Simulation summary

We ran HSE06 (relaxed in HSE06) + transition-state theory with r2SCAN prefactors on an extra H atom placed interstitially in amorphous In-Ga-Sn-Zn oxide with In:Ga:Sn:Zn = 2:1:1:2 (N = 145 atoms, sample 1) (remark: a learned potential made the glass; the activation energy is too high, to judge by measurements on In-Ga-Zn oxides) and found that its Ea(D) of the defect (q = +1, 100–400 °C) is 1.35 eV and its log D0 (base 10, D0 in cm²/s) from the Arrhenius relation D = D0 exp(-Ea/kT), q = +1, 100 to 400 °C is -1.2.